According to SevenNet-l3i5+D3(BJ) (machine-learned potential), GaAl4As2P3 (P1) has a GaAl4As5–GaAl4P5 mixing energy (I-4 endmembers as reference) of -2.112 meV/atom.
According to PBEsol, the neutral V_Mn defect in NiMnF4 (Cmmm, #65) (pure-element reservoirs, 24-atom supercell) (remark: not the ground state; doubtful) has an E_f of 2.27 eV.